Calculated properties

Task: estimate the ωB97M-V//ωB97X-D3(BJ) result for the gas-phase insertion TaH3Cp2 + SiHCl → TaH2(SiH2Cl)Cp2 (remark: this method missed its lab check on transition metals' reaction enthalpies).
Answer: molar reaction enthalpy Δ_rH at T = 298 K -253.1 kJ/mol, ΔG_rxn (100 °C, 1 bar) -184.1 kJ/mol, ΔG_rxn (200 °C, 1 bar) -165.3 kJ/mol, ΔG_rxn (300 °C, 1 bar) -146.6 kJ/mol and ΔG_rxn (400 °C, 1 bar) -128.1 kJ/mol

Task: estimate the PW6B95-D3(BJ)//ωB97X-D3(BJ) result for the gas-phase ligand exchange SiCl(CH3)3 + SiCl(CH3)3 → SiCl2(CH3)2 + Si(CH3)4 (remark: not checked against measurements).
Answer: molar reaction enthalpy Δ_rH at T = 298 K 14.1 kJ/mol

Task: estimate the PBE0-D3(BJ)//ωB97X-D3(BJ) result for the gas-phase silylation CoCl2 + Si2H6 → Co(SiH3)Cl + SiH3Cl (remark: not checked against measurements).
Answer: molar reaction enthalpy Δ_rH at T = 298 K 52.6 kJ/mol

Q: What does CCSD(T)//ωB97X-D3(BJ) give for the reaction of Al(CH3)F2 with HF to form AlF3 and CH4 in the gas phase?
A: The molar reaction enthalpy Δ_rH at T = 298 K is -165.3 kJ/mol.